Simulation summary

[r2SCAN+rVV10] wurtzite AlN with 4.17% of the anions replaced by As, homogeneous ferroelectric switching via the layered hexagonal (h-BN-like) state, Al48N46As2 supercell, zero external stress: mean anion travel with respect to the cation sublattice = 1.185 Å, effective charge per anion over the polarization reversal path = -2.94 e
[HSE06 at r2SCAN's lattice] zinc-blende GaAs [F-43m], vacancy of As next to interstitial H, charge +2, C3v symmetry, local vibrational mode: the 2nd highest of 2, a bend or wag of H across its bond to Ga, 2-fold degenerate: vibrational wavenumber in the harmonic approximation using a cell with 64 sites and a single k point = 509 cm^-1
[ωB97M-V//ωB97X-D3(BJ)] gas-phase dissociative ionization e⁻ + MnCp(CO)2(N2) → MnCp(CO)2 + N2⁺ + 2 e⁻ (remark: the double hybrid and the other functionals disagree; a ground state's spin is unsure): thermochemical threshold at 0 K = 16.74 eV
[HSE06 ΔSCF] HfO2/SiO2 on Si0.75Ge0.25(001) pseudomorphically strained to Si, Si atom (bonded to 3 O at 1.59 to 1.90 Å and 1 Si at 2.35 Å; bonded to the added O; at the Si0.75Ge0.25/SiO2 interface at the channel's upper face) at a Si dangling bond (backed by one Ge, one O and one Si) with added O (charge +1; 0.2 Å into the Si0.75Ge0.25 from the Si0.75Ge0.25/SiO2 interface at the channel's upper face) in a stack (remark: atoms' shifts narrowly missed their lab check; one small model of the interface; the alloy is an ordered stand-in; the defect has rebonded away from its first site; the frozen core made Si's shifts 12% too large in test molecules): Si 2p core-level shift relative to the same atom in the defect-free structure = 2.13 eV
[RPBE] 2H-MoS2 [#194], defect pair of a C atom occupying a S lattice site and a Re atom occupying a Mo lattice site, 2H polytype, at the measured lattice, charge -1, Cs symmetry, local vibrational mode: the 2nd highest of 3: ν_harm = 586 cm^-1
[hybrid DFT (HSE06)] zircon-type HfSiO4, defect pair of a P atom occupying a Si lattice site and a Ti atom occupying a Hf lattice site, charge -2, spin 1/2, about C1 symmetry, nucleus: P with 3 O at 1.56 to 1.59 Å and 1 Si at 2.30 Å, part of the defect, 2.95 Å from the atom with the most spin: N↑ − N↓ in the atom's Voronoi cell = 0.000 electrons
[PBEsol + non-self-consistent spin-orbit coupling on rescaled r2SCAN geometries] Nb3Al [#223], free-standing (111) slab, 0.64 nm thick,, 9 atomic planes, both outermost planes Al, [10-1] transport at 300 K (remark: not checked against measurements): width-normalized ballistic conductance = 3.60 G₀/nm, Sharvin conductance per unit area = 0.441 ×10¹⁵ S/m², ballistic conductance per unit area relative to bulk = 0.471, (σ/τ)/(σ/τ)_bulk at equal constant τ = 0.368
[hybrid DFT (HSE06)] zinc blende InP [#216], defect pair of a S atom occupying a P lattice site and a P vacancy, charge +1, spin 1/2, about C1 symmetry, nucleus: P with 4 In at 2.54 to 2.56 Å, 2.56 Å from the atom with the most spin (remark: this charge is never the stable one; the isotropic part lacks core polarization): A_iso(³¹P) = 132 MHz, axial hyperfine parameter b of phosphorus-31 (with A∥ = a + 2b) = 23.5 MHz
[DFT (PBEsol)] sinoite (Si2N2O), interstitial Cu, in the lowest-lying minimum on its diffusion path (remark: the supercell may bias an open shell's anisotropy; not checked against measurements): minimum principal component of the elastic dipole tensor for q = 0 (positive = expansive) = 2.5 eV, middle principal value of the elastic dipole tensor Pij at q = 0 (positive = expands the crystal) = 2.9 eV, P1 in the 0 charge state (elastic dipole principal values ordered P1 ≥ P2 ≥ P3, positive for dilatation of the crystal) = 4.3 eV
[r2SCAN+rVV10//rev-vdW-DF2] reaction Mo(CH2CHCH2)Cp(CO)2* → Mo(CH2CHCH2)(CO)2* + (Cp)* on Mo(321) precovered with 1.8 CH2CHCH2 per nm², 1.67 nm² of surface per periodic cell (remark: the same calculation in rev-vdW-DF2 missed its lab check on clean surfaces' barriers; the layer rearranges into a higher form than its reference, and a lower one may exist; an adsorbate's ring lies on the surface, and has nearly left its metal; the search may have missed a lower arrangement of the layer): Ea from the adsorbed reactant = 0.69 eV
[HSE06 ΔSCF on r2SCAN+rVV10 geometries] silanol-terminated SiO2 (α-cristobalite, (101) face) with 4.9 single ≡Si–OH sites per nm², Sb atom (in C4H12N2Sb; bonded to 2 N, and to O of the surface) of the adsorbed product of the step O-H* + Sb(NMe2)3 → O-Sb(NMe2)2* + HNMe2, surface concentration Γ = 0.61 nm⁻² (remark: not checked against measurements; the product may have lower forms; less sure, as electrons probably drifted into a level that the hole pulls down): core-level Sb 3d5/2 binding-energy shift (relative to Sb bonded to 3 N in gaseous Sb(NMe2)3) = 0.99 eV
[rev-vdW-DF2] scission of SiH3N(CH3)2* into N(CH3)2* and SiH3* on Si-terminated MoSi2 (112) in its tetragonal form, precovered with 1.8 C6H6 per nm², 1.65 nm² of surface per periodic cell (remark: this method missed its lab check on clean surfaces' barriers; the barrier may be too high, as the path starts above the reactants' lowest state; the surface itself rearranges; the clean surface's cell may differ in width): ΔEa,app (covered − clean), with gas-phase reference states = 1.09 eV